Computed values

[transition-state theory with Eckart tunneling on ωB97M-V//ωB97X-D3(BJ)] gas-phase conversion of SiHCl3 to SiHCl2NHC(CH3)3 via protonolysis by (CH3)3CNH2 with release of HCl (remark: this method missed its lab check on rates): log10 of the rate constant in cm³ molecule⁻¹ s⁻¹ (100 °C, high-pressure limit) = -19.8, log10 of the rate constant in cm³ molecule⁻¹ s⁻¹ (200 °C, high-pressure limit) = -18.9, log10 of the rate constant in cm³ molecule⁻¹ s⁻¹ (300 °C, high-pressure limit) = -18.3, log10 of the rate constant in cm³ molecule⁻¹ s⁻¹ (400 °C, high-pressure limit) = -17.9
[r²SCAN+rVV10] α-cristobalite SiO2(101) with 4.9 single silanols per nm², reaction O-H* + Ti(NEtMe)4 → O-Ti(NEtMe)3* + HNEtMe (first ligand exchange), 1.63 nm² cell (remark: the saddle covers only a later part of the step): H-N distance at the transition state (a bond that the reaction forms) = 1.04 Å, Ti-O distance at the transition state (a bond that the reaction forms) = 2.79 Å, O-H distance at the transition state (a bond that the reaction breaks) = 1.70 Å, Ti-N distance at the transition state (a bond that the reaction breaks) = 2.19 Å
[rev-vdW-DF2] CH3C(CH2)CH3 on Ni(111): shortest bond from adsorbate C to surface Ni = 2.02 Å, longest C-C bond length within the adsorbate = 1.51 Å
[DD-PBE0 on HSE06 geometries] c-Si, (S(Si) + Ga(Si)) complex, charge 0, spin 1/2, about C3v symmetry, nucleus: Si with 4 Si at 2.36 to 2.37 Å, 5.88 Å from the atom with the most spin, mean of 6 alike (remark: probably depends on the cell's size; the isotropic part lacks core polarization): isotropic ²⁹Si hyperfine coupling a = -18.8 MHz, axial ²⁹Si hyperfine coupling b (A∥ = a + 2b) = -0.50 MHz